Computed values

compound & space group & method & result \\
\hline
C15H13Cl3N4O3S & P-1 & r²SCAN+rVV10 & average Bader volume of C 8.3 Å³; average Bader volume of H 5.9 Å³; average Bader volume of O 14.5 Å³; average Bader volume of N 14.1 Å³; average Bader volume of S 29.8 Å³; average Bader volume of Cl 31.5 Å³ \\
Au$_4$MnTi & P4/mmm & r²SCAN & average Bader volume of Ti 10.1 Å³; average Bader volume of Mn 11.0 Å³; average Bader volume of Au 20.1 Å³ \\
Pb$_2$IF$_3$ & Cmcm & r²SCAN & average Bader volume of Pb 25.1 Å³; average Bader volume of I 49.9 Å³; average Bader volume of F 15.3 Å³ \\
C$_{12}$H$_{18}$ & R$\bar{3}$ & r²SCAN+rVV10 & average Bader volume of C 9.6 Å³; average Bader volume of H 6.3 Å³ \\
Mo$_8$Hf$_3$Sc & R3m & r²SCAN & average Bader volume of Sc 11.0 Å³; average Bader volume of Hf 15.2 Å³; average Bader volume of Mo 19.8 Å³ \\
Rh$_3$Sr$_3$As$_2$ & Pnma & r²SCAN & average Bader volume of Sr 19.4 Å³; average Bader volume of Rh 26.1 Å³; average Bader volume of As 22.1 Å³ \\
Ir$_3$SrB$_2$ & P6/mmm & r²SCAN & average Bader volume of Sr 15.0 Å³; average Bader volume of Ir 17.8 Å³; average Bader volume of B 6.9 Å³ \\
Ga$_3$Ir & Imm2 & r²SCAN & average Bader volume of Ir 20.7 Å³; average Bader volume of Ga 14.5 Å³ \\
BiYSrBaO$_6$ & F$\bar{4}$3m & r²SCAN & average Bader volume of Ba 23.6 Å³; average Bader volume of Sr 18.8 Å³; average Bader volume of Y 11.6 Å³; average Bader volume of Bi 11.7 Å³; average Bader volume of O 15.1 Å³ \\
La4PdPTe2 & P2/m & r²SCAN+rVV10 & average Bader volume of La 23.8 Å³; average Bader volume of Pd 34.1 Å³; average Bader volume of P 33.1 Å³; average Bader volume of Te 41.7 Å³ \\
Zr$_6$PtN$_4$ & Cmcm & r²SCAN & average Bader volume of Pt 27.8 Å³; average Bader volume of Zr 13.1 Å³; average Bader volume of N 12.9 Å³ \\
NbO$_2$F (niobium dioxide fluoride) & P2$_1$2$_1$2$_1$ & r²SCAN & average Bader volume of Nb 9.2 Å³; average Bader volume of O 14.5 Å³; average Bader volume of F 13.4 Å³ \\
ordered Hf$_{0.3}$Zr$_{0.7}$ & Immm & r²SCAN & average Bader volume of Hf 27.0 Å³; average Bader volume of Zr 21.3 Å³ \\
Ni$_3$As & I$\bar{4}$ & r²SCAN & average Bader volume of Ni 11.0 Å³; average Bader volume of As 13.8 Å³ \\
C$_{16}$H$_{10}$I$_2$O$_2$ & C2/c & r²SCAN+rVV10 & average Bader volume of C 10.6 Å³; average Bader volume of H 6.4 Å³; average Bader volume of O 18.4 Å³; average Bader volume of I 43.0 Å³ \\
CsRb2Au3P2 & R-3m & r²SCAN+rVV10 & average Bader volume of Cs 37.5 Å³; average Bader volume of Rb 26.7 Å³; average Bader volume of Au 27.0 Å³; average Bader volume of P 29.4 Å³ \\
Pr$_3$Sb$_5$O$_{12}$ & I$\bar{4}$3m & r²SCAN & average Bader volume of Pr 17.1 Å³; average Bader volume of Sb 22.9 Å³; average Bader volume of O 14.7 Å³ \\
Ir$_4$LaBaGe$_4$ & P4/mmm & r²SCAN & average Bader volume of Ba 25.2 Å³; average Bader volume of La 20.6 Å³; average Bader volume of Ir 21.2 Å³; average Bader volume of Ge 17.2 Å³ \\
ordered Cs$_{0.5}$Li$_{0.5}$BBr$_4$ & R$\bar{3}$ & r²SCAN+rVV10 & average Bader volume of Cs 35.9 Å³; average Bader volume of Li 4.1 Å³; average Bader volume of B 4.5 Å³; average Bader volume of Br 35.1 Å³ \\
AuYP$_2$ & P4/nmm & r²SCAN & average Bader volume of Y 14.4 Å³; average Bader volume of Au 18.3 Å³; average Bader volume of P 21.4 Å³ \\
KRbAsH & Cm & r²SCAN+rVV10 & average Bader volume of Rb 33.0 Å³; average Bader volume of K 26.2 Å³; average Bader volume of As 53.6 Å³; average Bader volume of H 12.1 Å³ \\
CaOsSi & P4/nmm & r²SCAN & average Bader volume of Ca 15.2 Å³; average Bader volume of Os 23.1 Å³; average Bader volume of Si 22.4 Å³ \\
Ba2Fe2OS2F2 & I4/mmm & r²SCAN & average Bader volume of Ba 23.4 Å³; average Bader volume of Fe 10.7 Å³; average Bader volume of O 12.5 Å³; average Bader volume of S 26.4 Å³; average Bader volume of F 14.3 Å³ \\
VRbBr$_3$ & P$\bar{3}$c1 & r²SCAN+U+rVV10 & average Bader volume of Rb 29.2 Å³; average Bader volume of V 11.8 Å³; average Bader volume of Br 35.7 Å³ \\
In$_4$BaTe$_7$ & Pmn2$_1$ & r²SCAN+rVV10 & average Bader volume of Ba 34.3 Å³; average Bader volume of In 23.6 Å³; average Bader volume of Te 45.3 Å³ \\
Sr$_4$Sb$_2$S & Cmce & r²SCAN+rVV10 & average Bader volume of Sr 22.4 Å³; average Bader volume of Sb 66.6 Å³; average Bader volume of S 31.8 Å³ \\
CePbBr$_6$ & R$\bar{3}$ & r²SCAN+rVV10 & average Bader volume of Pb 25.1 Å³; average Bader volume of Ce 18.9 Å³; average Bader volume of Br 38.5 Å³ \\
Ga$_2$Mn$_3$Cl$_8$ & C2/m & r²SCAN+U+rVV10 & average Bader volume of Mn 11.3 Å³; average Bader volume of Ga 25.6 Å³; average Bader volume of Cl 30.0 Å³ \\
BiO(NO$_3$) (bismuthyl nitrate) & Pcca & r²SCAN+rVV10 & average Bader volume of Bi 17.0 Å³; average Bader volume of N 5.3 Å³; average Bader volume of O 12.7 Å³ \\
La$_3$BO$_3$S$_3$ & P$\bar{1}$ & r²SCAN & average Bader volume of La 19.9 Å³; average Bader volume of B 1.6 Å³; average Bader volume of O 14.7 Å³; average Bader volume of S 28.9 Å³ \\
LaPt4In4 & P63/mmc & r²SCAN & average Bader volume of La 20.0 Å³; average Bader volume of Pt 23.7 Å³; average Bader volume of In 18.6 Å³ \\
C$_{12}$H$_{26}$Br$_2$CaN$_6$O$_8$ & P$\bar{1}$ & r²SCAN+rVV10 & average Bader volume of Ca 12.0 Å³; average Bader volume of C 8.0 Å³; average Bader volume of O 17.9 Å³; average Bader volume of N 14.9 Å³; average Bader volume of H 4.0 Å³; average Bader volume of Br 42.5 Å³ \\